Ge5Pt2 [C2/c, monoclinic], (100) surface plane by r2SCAN -> surface energy 0.4 J m⁻²
HO4PSr [P2_12_12_1, orthorhombic] by HSE06 with spin-orbit coupling where it matters, at 300 K -> density of states effective mass for electrons mde with the HSE06 hybrid functional 0.48 m₀